* LaCl3(s) (P63/m), etch reaction LaCl3(s) + 3 HNMe2(g) → La(NMe2)3(g) + 3 HCl(g): rev-vdW-DF2//r2SCAN+rVV10 (remark: only r2SCAN+rVV10 has a lab check's verdict) energy of the overall reaction per atom removed 7.30 eV